DFT results

## cubic SrTiO3 (Pm-3m) doped with Nb on 6.25% of the Ti sites (1.0×10²¹ cm⁻³), neutral dopants in a periodic supercell, undoped r2SCAN lattice parameters, without SOC
HSE06 on r2SCAN geometries results
remark: not checked against measurements; forms that distort the whole host were lower
center of the conduction-band Nb d level relative to the valence band edge: 6.04 eV
E_min − E_VBM for the Nb d level in the conduction band: 6.04 eV
top of the Nb d states in the conduction band, measured from the valence band maximum: 6.04 eV
degree of filling of the Nb d-derived band lying in the conduction band: 0.0 %
proportion of the niobium d level in the conduction band residing on niobium: 34 %